* PtK2Br6 (I4/m): G₀W₀@r²SCAN (with r²SCAN's spin-orbit coupling added) calculated difference between the direct and fundamental band gaps (G0W0+SOC) 0.05 eV